Computed values

Within hybrid DFT (HSE06), Sc substituting for Hf paired with Sc substituting for Hf (ScHf–ScHf) in m-hafnia (charge -1, spin 1/2, about C1 symmetry, nucleus: Hf with 7 O at 2.04 to 2.23 Å, 2.21 Å from the atom with the most spin) (remark: this charge is never the stable one; the isotropic part lacks core polarization) is found to have an A_iso(¹⁷⁷Hf) of -16.3 MHz and a ¹⁷⁷Hf dipolar HFC A_dip (A∥ = A_iso + 2A_dip) of -0.71 MHz.